Task: estimate the rev-vdW-DF2 result for Al(acac)(CH3)2* on Al/Ru-terminated RuAl(110) (acac: acetylacetonate).
Answer: longest C-C bond length in the adsorbate 1.51 Å, C-O bond length of the adsorbed species 1.41 Å and Al-O bond length of the adsorbed species 1.87 Å

Task: estimate the rev-vdW-DF2 result for Ni(iPr-amd)2 adsorbed on Al-terminated NiAl(100) (iPr-amd: N,N'-diisopropylacetamidinate) (remark: an adsorbed state has a lower form, perhaps behind a barrier; some starts fell apart, so it may be short-lived).
Answer: longest C-C bond length in the adsorbate 1.54 Å, maximum Ni-N bond length within the adsorbate 1.96 Å and maximum C-N bond length within the adsorbate 1.47 Å